{"formula": "orthorhombic LaIn₂", "sg": "No. 74", "xc": "PBEsol", "average volume per atom [Å³ per atom]": 27.3}
{"formula": "scheelite-type PWO", "sg": "No. 88", "xc": "PBEsol", "elastic stiffness c33 [GPa]": 95.33, "elastic stiffness c44 [GPa]": 23.68, "Hill-averaged Poisson ratio": 0.346, "longitudinal sound speed in the polycrystalline material [km s⁻¹]": 3.574, "S-wave velocity of the polycrystalline material [km s⁻¹]": 1.732, "ΘD (elastic) [K]": 236.0}
{"formula": "trigonal Zn₂STe", "sg": "No. 156", "case": "-2.25% biaxial strain in the (11-20) plane", "xc": "PET-OMat-S (machine-learned potential)", "remark": "without LO-TO splitting", "top zone-centre optical mode [cm-1]": 292}
{"formula": "monoclinic CdMnTe₂", "sg": "No. 8", "case": "+1.5% uniaxial strain along [100]", "xc": "PBE+U", "highest spin moment of any atom [μ_B]": 4.520}
{"formula": "HfNbSe₄", "case": "nanosheet", "xc": "WC", "DOS near EF (about ±0.2 eV) [states/eV per atom]": 0.400}
{"formula": "orthorhombic NaLiCu₂Se₂", "sg": "No. 71", "case": "-1% biaxial strain in the (001) plane", "xc": "PBEsol", "largest Cu–ligand distance in the first coordination shell [Å]": 2.258, "out-of-plane strain normal to (001) [%]": 0.975}
{"formula": "rhombohedral cadmium tin arsenide (CdSnAs₂)", "sg": "No. 166", "xc": "r2SCAN+D3(BJ)", "remark": "doubtful: it includes the strain energy of another functional's geometry", "relative energy vs. the I-42d polymorph [meV/atom]": 138.2}
{"formula": "cubic cobalt monosilicide (CoSi)", "sg": "No. 216", "xc": "PBE", "DOS near EF (about ±0.2 eV) [states/eV per atom]": 0.514, "mean magnitude of the group velocity on the Fermi surface [10⁵ m/s]": 5.619, "relative energy vs. the P213 polymorph [meV/atom]": 980.4}
{"formula": "InGa3As2Sb2", "sg": "R3m", "xc": "PBE", "formation energy [eV/atom]": -0.21}
{"formula": "MgCoO2", "sg": "R3m", "xc": "LAK", "remark": "not the ground state", "net magnetization [μ_B/atom]": 0.75}
{"formula": "PbMnS3", "sg": "P63mc", "xc": "MACE-MPA-0 (machine-learned potential)", "average volume per atom [Å³ per atom]": 20.4}
{"formula": "orthorhombic CoNi₂Si₆", "sg": "No. 71", "case": "+0.75% biaxial strain in the (001) plane", "xc": "GFN1-xTB (tight binding)", "average volume per atom [Å³ per atom]": 14.5}